Calculated properties

polar orthorhombic (Pca21) Hf0.5Zr0.5O2 with Sc on 6.25% of the cation sites and W on 3.12% of the cation sites, stress-free, one quasi-random Zr15Hf14Sc2WO64 cell, uniform polarization reversal with oxygen crossing the cation planes, through Pbcm; HSE06 on r2SCAN+rVV10 geometries; calculated band gap (at the transition state): 3.89 eV
Al$_2$O$_3$(0001) (α phase, clean surface), N atom (in C8H24N4Ta; bonded to 2 C and Ta, and to Al of the surface; one of 2 alike) of reacted Ta(NMe2)5 (split into C8H24N4Ta (on Al and O) and C2H6N (on Al)), coverage 0.73 per nm²; HSE06 ΔSCF on r2SCAN+rVV10 geometries (remark: not checked against measurements; other products may be lower); core-level N 1s binding-energy shift (relative to N bonded to 2 C and Ta in gaseous Ta(NMe2)5, a mean over 5 such atoms): 1.48 eV
O-substituted GaSb (F-43m, Sb-site dopant fraction 6.25%, dopant concentration 1.1×10²¹ cm⁻³), periodic array of neutral dopants, at the undoped r2SCAN+rVV10 lattice, site symmetry 3m, no spin-orbit coupling; HSE06 on r2SCAN geometries (remark: not checked against measurements; another form is close in energy, and other methods may prefer it; its carriers are neither clearly free nor bound); shift of the valence band edge on doping (aligned at the host's cores): -0.193 eV; spectral weight kept by the valence band edge: 77 %; share of the valence band edge on O: 1.5 %
hydroxylated α-cristobalite SiO$_2$(101) (single silanols, 4.9 OH/nm²), reaction O-WF5* + AcOH → O-WF4(OAc)* + HF (co-reactant's ligand exchange; following O-H* + WF6 → O-WF5* + HF; the grafted W is bonded to one O of the surface), 1.63 nm² cell; transition-state theory on HSE06-D3(BJ)//r2SCAN+rVV10 with a ωB97M-V cluster correction (remark: r2SCAN+rVV10 missed its lab check on barriers; a lower path may exist); log10 of the rate of crossing the barrier in s⁻¹ (from the gas at 1 Torr, per free site, 100 °C): -4.0; log10 of the rate of crossing the barrier in s⁻¹ (from the gas at 1 Torr, per free site, 200 °C): -3.3; log10 of the rate of crossing the barrier in s⁻¹ (from the gas at 1 Torr, per free site, 300 °C): -2.9; log10 of the rate of crossing the barrier in s⁻¹ (from the gas at 1 Torr, per free site, 400 °C): -2.5; log10 of the rate constant of crossing the barrier in s⁻¹ (from the adsorbed state, 100 °C): -3.8; log10 of the rate constant of crossing the barrier in s⁻¹ (from the adsorbed state, 200 °C): -0.6
w-InN, strontium at the indium position (Sr$_{In}$); r2SCAN; distance from the Sr atom to its nearest neighbour, N (charge 0): 2.41 Å; displacement of the Sr atom from the lattice site (charge 0): 0.16 Å; distance from the Sr atom to its nearest neighbour, N (charge -1): 2.40 Å; displacement of the Sr atom from the lattice site (charge -1): 0.01 Å
SiH$_2$I$_2$(ads) → SiH$_2$I(ads) + I(ads) on Si-terminated TaSi$_2$(10$\bar{1}$2), CH$_3$O-precovered at 7.9 nm⁻², 1.53 nm² cell; r2SCAN+rVV10//rev-vdW-DF2 (remark: the same calculation in rev-vdW-DF2 missed its lab check on clean surfaces' barriers; the layer has a lower arrangement that the search missed; the surface itself rearranges; counts from the reactant's rearranged layer; the top may be too high, as its layer is in a higher form than the reactant's; the search may have missed a lower arrangement of the layer; may include a further rebuilding of the surface; the barrier may be far too high, as the top wasn't joined to the reactant; no saddle, as the path falls straight to the products; further bonds break past the saddle); energy of the proposed path's top relative to the gas-phase reactant: 0.86 eV
amorphous mixed oxide of indium, gallium and zinc in the atomic proportions 5:1:6, O atom (neighbours Ga at 1.86 Å (which has 4 O), Ga at 1.92 Å (3 O), In at 2.11 Å (6 O); 3.03 Å from the defect) at an O vacancy with one H 2.7 Å away (charge -1; as H on metal; the missing O was bonded to 1 In, 1 Ga and 1 Zn; the metals nearest to the vacant site are Ga at 1.6 Å, Zn at 1.7 Å, In at 2.3 Å, Zn at 3.2 Å and Zn at 3.7 Å); r2SCAN ΔSCF (remark: not checked against measurements; a learned potential made the glass; it may ionize in a larger cell; metals trap two of the electrons, and in HSE06 such forms are almost never as stable as charge +1; without the cell's charged background, about 0.2 eV higher per unit of positive charge); core-level O 1s binding-energy shift (relative to its element's mean in the defect-free film): 0.23 eV
wurtzite AlN (space group P6$_3$mc, No. 186), zinc-yttrium pair (Zn$_{Al}$–Y$_{Al}$), charge +1, spin 1, about C1 symmetry, nucleus: N with 2 Al at 1.87 to 1.93 Å, 1 Zn at 1.96 Å and 1 Y at 2.18 Å, with the most spin; PBEsol on HSE06 geometries; isotropic ¹⁴N hyperfine coupling a: 7.70 MHz; axial ¹⁴N hyperfine coupling b (A∥ = a + 2b): 9.14 MHz; quadrupole coupling eQVzz/h of ¹⁴N: 2.43 MHz; net spin on the atom (in its Voronoi cell): 0.455 electrons
adsorbed CH$_3$CHC → adsorbed CH$_2$CHC + adsorbed H on θ-CuAl$_2$(101) with Al/Cu termination; rev-vdW-DF2; C-H distance in the transition state (breaking bond): 1.84 Å; magnitude of the transition state's imaginary frequency (rigid slab): 503 cm-1; net Bader charge on the adsorbate in the transition state: -1.97 e; zero-point correction to the forward barrier: -0.18 eV
diamond cubic Si (space group Fd$\bar{3}$m, No. 227), indium-gold pair (In$_{Si}$–Au$_{Si}$), in its lowest form at each charge; r2SCAN (remark: the spin is unsure); lowest principal value of the elastic dipole (positive if it expands the crystal) (charge 0): 1.4 eV; middle principal value of the elastic dipole (positive if it expands the crystal) (charge 0): 12.2 eV; highest principal value of the elastic dipole (positive if it expands the crystal) (charge 0): 12.2 eV
amorphous InGaZnO$_4$ (a-InGaZnO$_4$), O atom (neighbours Zn at 1.96 Å (which has 5 O), In at 2.12 Å (4 O), In at 2.16 Å (5 O), In at 2.36 Å (7 O); 3.14 Å from the defect) at an O vacancy holding one H (charge 0; as H on metal; the missing O was bonded to 2 In and 1 Zn; nearest metals In at 2.0 Å, In at 2.0 Å, Zn at 2.2 Å, Ga at 2.9 Å and Ga at 3.0 Å); HSE06 on r2SCAN geometries (remark: not checked against measurements; a learned potential made the glass; it may ionize in a larger cell; this form is never the stable one in HSE06); isotropic ¹⁷O hyperfine coupling: -79.0 MHz; principal ¹⁷O hyperfine value (smallest in size): -67.0 MHz; principal ¹⁷O hyperfine value (middle in size): -67.0 MHz; principal ¹⁷O hyperfine value (largest in size): -103 MHz
Rh (space group Fm$\bar{3}$m, No. 225), Cl atom adsorption on the (111) surface, unreconstructed, with the B step (close-packed, with a triangular microfacet), on the vicinal (332) surface with terraces 12.3 Å wide, one Cl per 8.0 Å of step; r2SCAN+rVV10 on rescaled PBEsol geometries (remark: this method missed its lab check; run without spin, though the metal is nearly magnetic); binding energy to the step (from its best terrace site to its best step site, positive if it gathers at steps): 0.18 eV; change in the step energy per length (on moving the Cl from the terrace to the step): -23 meV/Å; log10 of the ratio of its best step site's occupancy to its best terrace site's (dilute Boltzmann estimate at 25 °C): 3.1; log10 of the ratio of its best step site's occupancy to its best terrace site's (dilute Boltzmann estimate at 200 °C): 1.9; log10 of the ratio of its best step site's occupancy to its best terrace site's (dilute Boltzmann estimate at 400 °C): 1.4
monoclinic ZrO2 (space group P21/c), Ca on Zr's site next to Ti on Zr's site, in its lowest form at each charge; HSE06 (remark: not checked against measurements); lowest principal value of the elastic dipole (positive if it expands the crystal) (charge -2, Fermi level at the valence band top): -1.1 eV; middle principal value of the elastic dipole (positive if it expands the crystal) (charge -2, Fermi level at the valence band top): 2.2 eV; highest principal value of the elastic dipole (positive if it expands the crystal) (charge -2, Fermi level at the valence band top): 13.4 eV
SOCl$_2$/monoclinic HfO$_2$($\bar{1}$11) adsorption system, bare surface, coverage 0.76 per nm², reacted: split into SOCl (on Hf and O) and Cl (on Hf), 1 S-Cl bond opened; rev-vdW-DF2//r2SCAN+rVV10 (remark: not checked against measurements; other products may be lower); reactive adsorption energy from the gas (negative if exothermic): -2.69 eV
AlH(N(CH$_3$)$_2$)2* → AlH(N(CH$_3$)$_2$)* + N(CH$_3$)$_2$* step on RuAl(110) (Al/Ru termination); optB88-vdW//rev-vdW-DF2 (remark: this method puts whole depositions too far uphill); reaction energy (each species adsorbed separately): 0.38 eV
oxygen interstitial close to the amorphous Al$_2$O$_3$/amorphous In$_3$GaZn$_2$O$_8$ interface, 2.2 Å into the amorphous Al2O3 from interface 1, bonded to 1 Al + 1 In + 1 O at charge +2, bonded to 2 Al + 1 In at charge -2; HSE06 (remark: one site in one model; this method missed its lab check; includes rebonding); vertical level above valence band of amorphous In3GaZn2O8 (charge +1 to 0): 2.77 eV; relaxation energy after the vertical transition (charge +1 to 0): 1.61 eV; vertical level above valence band of amorphous In3GaZn2O8 (charge 0 to +1): 0.11 eV; relaxation energy after the vertical transition (charge 0 to +1): 1.06 eV; mass-weighted displacement ΔQ between the charge states (+1/0): 3.8 amu^½ Å